{"formula": "amorphous SiO2 with 4.1 OH per nm²", "case": "reaction [C4H9O3P]H* + HfCp2Me2 → [C4H9O3P]Hf(C5H5)2Me* + CH4 (HfCp2Me2 = bis(cyclopentadienyl)dimethylhafnium) at a full inhibitor layer of butylphosphonic acid (bound by BuPO3H2 + OH* → PC4H10O3* + H2O; 3.4 per nm²), less one molecule per cell,, 1.45 nm² cell, gas at 10 Pa", "xc": "transition-state theory on optB88-vdW//r²SCAN+rVV10", "remark": "not checked against measurements; one patch of a glass that a learned potential made; the slab has a lower form; with estimated vibrations", "log10 of the net rate per site in s⁻¹ at 150 °C, for this reaction in the absence of competing ones": 3.1, "log10 of the net rate per site in s⁻¹ at 250 °C, for this reaction in the absence of competing ones": 2.1, "log10 of the net rate per site in s⁻¹ at 350 °C, for this reaction in the absence of competing ones": 1.4}
{"formula": "bare (0001) face of ruthenium", "case": "reaction HfCp(NMe2)3 → C11H22HfN3* + H* (by C-H scission; HfCp(NMe2)3 = (cyclopentadienyl)tris(dimethylamido)hafnium) at a full inhibitor layer of 1-hexyne (bound by BuCCH → C6H9* + ½ H2; 6.3 per nm²), cell footprint 1.57 nm², gas pressure set to 10 Pa", "xc": "transition-state theory on r²SCAN+rVV10", "remark": "not checked against measurements; from a constrained structure, not a true saddle; the final products' energy is unknown; with estimated vibrations", "log10 of the net rate per site in s⁻¹ at 150 °C, for this reaction in the absence of competing ones": -101.9, "log10 of the net rate per site in s⁻¹ at 250 °C, for this reaction in the absence of competing ones": -83.8, "log10 of the net rate per site in s⁻¹ at 350 °C, for this reaction in the absence of competing ones": -71.4}
{"formula": "a-Al2O3 (7.2 OH/nm²)", "case": "reaction acetone → C3H5O* + H* (as an enolate), cell footprint 1.11 nm², gas pressure set to 10 Pa", "xc": "transition-state theory on HSE06-D3(BJ)//r²SCAN+rVV10", "remark": "r2SCAN+rVV10 missed its lab check on sticking probabilities; a lower path may exist; includes a surface proton's move; one patch of a glass that a learned potential made; other bonds change too; the product can fall back, so it assumes a further step that takes 1 s; the slab has a lower form; with estimated vibrations", "log10 of the net rate per site in s⁻¹ at 150 °C, for this reaction in the absence of competing ones": -9.0, "log10 of the net rate per site in s⁻¹ at 250 °C, for this reaction in the absence of competing ones": -10.3, "log10 of the net rate per site in s⁻¹ at 350 °C, for this reaction in the absence of competing ones": -11.1, "log10 of the net rate per site in s⁻¹ at 450 °C, for this reaction in the absence of competing ones": -11.7}
{"formula": "bare Cu(111)", "case": "reaction thiophene → C4H4S* (with its ring open), 0.88 nm² cell, gas at 10 Pa", "xc": "transition-state theory on rev-vdW-DF2//r²SCAN+rVV10", "remark": "this method missed its lab check on sticking probabilities; the product can fall back, so it assumes a further step that takes 1 s", "log10 of the net rate per site in s⁻¹ at 150 °C, for this reaction in the absence of competing ones": -9.5, "log10 of the net rate per site in s⁻¹ at 250 °C, for this reaction in the absence of competing ones": -10.3, "log10 of the net rate per site in s⁻¹ at 350 °C, for this reaction in the absence of competing ones": -10.8, "log10 of the net rate per site in s⁻¹ at 450 °C, for this reaction in the absence of competing ones": -11.1}